First-principles data

SiO2(101) (α-cristobalite, 4.9 single silanols/nm²), band of the Si-O stretch of OH bonded to Si (mixed with the motion of the slab's own bonds; bend of OH bonded to Si; 2 modes per cell) at the reacting site before the step O-SiMe3* + GaMe3 → O-GaMe2* + SiMe4 (earlier: SiMe3(NMe2) binds at O-H and loses NMe2 as HNMe2), slab model with a cell area of 1.6 nm² by r²SCAN+rVV10 (remark: not checked against measurements) -> IR band intensity per simulation cell (electric field along the surface normal) 7.7 km/mol
otherwise H-covered Si(110), band of the Si-H stretch of SiH2 bonded to Ge and Si (2 modes per cell) at the reacting site after the step Si2H6(g) → Si2H5* + H* (at two bonded surface atoms (bare Si and bare Ge)), 1.3 nm² cell by DFT (PBEsol) (remark: not checked against measurements; the product may have lower forms) -> IR band intensity per simulation cell (electric field along the surface normal) 7.4 km/mol